{"compound": "orthorhombic MgSiN2", "space_group": "Pna2_1, No. 33", "system": "substitutional Ru on the Si site (Ru(Si)), 1 out of 8", "method": "TM", "computed gap between filled and empty levels [eV]": 1.030}
{"compound": "trigonal In5AlAs6", "space_group": "P31m, No. 157", "system": "neutral vacancy on the As sublattice (V(As)) (site 1 of 3), pure-element reservoirs, 36-atom supercell", "method": "MS-PBEl", "remark": "doubtful: it includes the strain energy of another functional's geometry", "formation energy [eV]": 2.68}
{"compound": "orthorhombic CsLi2Sb (100)", "space_group": "Pmmn, No. 59", "system": "4.8 Å thick layer", "method": "HISS+SOC", "electron affinity [eV]": 1.54}
{"compound": "rhombohedral CsK3Ta3BiO12", "space_group": "R-3m, No. 166", "method": "MACE-MPA-0 (machine-learned potential)", "shear modulus (Hill average) [GPa]": 95.98, "Young's modulus (Hill average) [GPa]": 233.4, "highest zone-centre vibration of the computed cell [cm⁻¹]": 771.4, "Poisson's ratio (Hill average)": 0.216, "longitudinal speed of sound in a polycrystal [km/s]": 6.109, "transverse speed of sound in a polycrystal [km/s]": 3.677}
{"compound": "cubic LaSm3N4", "space_group": "Pm-3m, No. 221", "method": "MACE-MPA-0 (machine-learned potential)", "elastic Debye temperature [K]": 439.5}
{"compound": "monoclinic HfZrTiNi4P4", "space_group": "Pm, No. 6", "method": "DFT (r2SCAN)", "formation energy [eV per atom]": -1.04}
{"compound": "PuIn", "space_group": "P4/mmm", "method": "DFT (r2SCAN)", "density of states within about 0.2 eV of the Fermi level [states/eV per atom]": 1.778, "mean Fermi velocity [10⁵ m/s]": 2.305, "spin polarisation near the Fermi level [%]": 74.91, "largest spin moment on one atom [μB]": 5.372}
{"compound": "orthorhombic ZrAuGa", "space_group": "Pnma, No. 62", "system": "substitutional Zn on the Ga site (Zn(Ga)), 1 out of 8", "method": "DFT-PBEsol", "remark": "doubtful: the cells may differ in a second way, such as a distortion that only some of them made, so their differences needn't come from the stated change", "density of states within about 0.4 eV of the Fermi level [states/eV per atom]": 0.674}
{"compound": "monoclinic SrFeO2Cl", "space_group": "C2/m, No. 12", "method": "DFT (r2SCAN)", "remark": "not the ground state", "largest spin moment on one atom [μB]": 3.922}
{"compound": "Nb5Al", "space_group": "Cmmm", "system": "(010) surface, 6.8 Å film", "method": "DFT (LDA)", "density of states within about 0.2 eV of the Fermi level [states/eV per atom]": 1.530}
{"compound": "hexagonal MgScAu2Si2", "space_group": "P-6m2, No. 187", "method": "r2SCAN+SOC", "volume [Å³ per atom]": 17.4}
{"compound": "tetragonal V7Ir", "space_group": "I4/mmm, No. 139", "system": "neutral Ir-on-vanadium antisite defect (Ir(V)) (site 1 of 3), 32-atom cell, V-rich growth conditions", "method": "r2SCAN+rVV10+SOC", "remark": "doubtful: it includes the strain energy of another functional's geometry", "formation energy [eV]": 1.24}